Calculated properties

FrK4F5 (space group C2/m) by r²SCAN (remark: without LO-TO splitting) => top zone-centre optical mode 265 cm^-1